HSE06 on r2SCAN geometries predicts that an In atom (neighbours O at 2.05, 2.05, 2.13, 2.19 and 2.23 Å; nearest metal Ga at 3.11 Å; 4.66 Å from the defect) at an O vacancy (charge +1; the missing O was bonded to 3 Ga; nearest metals Ga at 1.8 Å, Ga at 2.3 Å, Ga at 2.7 Å, Ga at 2.9 Å and Ga at 3.0 Å) in amorphous In-Ga oxide (In:Ga = 1:2) (remark: not checked against measurements; a learned potential made the glass; it may ionize in a larger cell; this method's Ga and In couplings were 30 to 70% too small in two measured radicals; the isotropic part lacks core polarization; this form is never the stable one in HSE06) has an A_iso(¹¹⁵In) of 122 MHz, a ¹¹⁵In hyperfine coupling tensor principal component (smallest in magnitude) of 120 MHz, a principal ¹¹⁵In hyperfine coupling constant of intermediate magnitude of 120 MHz and a principal ¹¹⁵In hyperfine coupling constant of greatest magnitude of 127 MHz.
HSE06 ΔSCF on r2SCAN geometries predicts that an In atom (neighbours O at 2.05, 2.07, 2.16, 2.19 and 2.22 Å; nearest metal In at 3.14 Å) in amorphous oxide with a metal composition of In:Ga:Zn = 5:1:6 (no defects, quench #2) (remark: not checked against measurements; a learned potential made the glass) has an In 3d BE shift vs. mean In BE of the defect-free film of 0.15 eV.
PBE0-D3(BJ) gives the gas-phase reaction BH2(NH2) → BH + NH3 (remark: not checked against measurements) a reaction enthalpy ΔHr at T = 298 K of 513.0 kJ/mol and a ΔrS(298 K, 1 bar) of 136 J/(mol K).
r2SCAN on r2SCAN+rVV10 geometries predicts that a Cl atom (bonded to Ga, and to In of the surface) of intact adsorbed GaCl3 on bare amorphous InGaZnO4 substrate (adsorbate coverage of 0.86 per nm²) (remark: one small patch, and a learned potential made the glass; partly dissociated, with a bond stretched by over 18%) has a Cl Bader charge (ground state) of -0.58 e, a Bader charge on core-ionised Cl, counting the hole's positive charge of 0.07 e and a core-hole-induced increase in the adsorbate's Bader electron count (overestimates CT) of 0.26.
binary-encounter-Bethe (BEB) theory on Hartree-Fock orbitals with an ωB97M-V threshold gives gaseous SiH3(OtBu) (name: (tert-butoxy)silane) (remark: not checked against measurements) a total electron impact ionisation cross-section at 12 eV of 0.209 Å², a total electron impact ionisation cross-section at 15 eV of 1.25 Å², a total electron impact ionisation cross-section at 20 eV of 4.60 Å², a total electron impact ionisation cross-section at 30 eV of 9.92 Å², a total electron impact ionisation cross-section at 50 eV of 14.5 Å² and a total electron impact ionisation cross-section at 70 eV of 15.5 Å².
harmonic transition-state theory on r2SCAN+rVV10//rev-vdW-DF2 predicts that cyclo[CCHCHCHCH]_ads → cyclo[CCCHCHCH]_ads + H_ads at the molybdenum (111) surface (remark: the same calculation in rev-vdW-DF2 missed its lab check on barriers) has a log10(k1/s⁻¹), forward step, T = 200 °C of 10.9, a log10(k1/s⁻¹), forward step, T = 300 °C of 11.2, a log10(k1/s⁻¹), forward step, T = 400 °C of 11.5 and a base-10 logarithm of the per-site reverse rate constant in s⁻¹ at 300 °C and unit coverages of 2.5.
harmonic transition-state theory on rev-vdW-DF2 gives the reaction Ru(C6H6)(tmm)* + O* → Ru(cyclo[CCHCHCHCHCH])(tmm)* + OH* on Ru(0001) (tmm: trimethylenemethane) (remark: this method missed its lab check on barriers) a log10 of the forward rate coefficient in s⁻¹ per surface site at 200 °C, for unit coverages of the reactants of -2.7, a log10 of the forward rate coefficient in s⁻¹ per surface site at 300 °C, for unit coverages of the reactants of 0.0, a log10 of the forward rate coefficient in s⁻¹ per surface site at 400 °C, for unit coverages of the reactants of 1.8 and a base-10 logarithm of the per-site reverse rate constant in s⁻¹ at 300 °C and unit coverages of -21.8.
HSE predicts that the Co_i defect in alpha-Al2O3 (R-3c) (spin-polarized, total moment 2 μB at charge state +1 and 1 μB at charge state 0) (remark: one charge is never the lowest (negative U)) has a ΔQ (+1/0) of 4.64 amu^½ Å and a maximum displacement of any atom between the q = +1 and q = 0 geometries of 0.51 angstrom.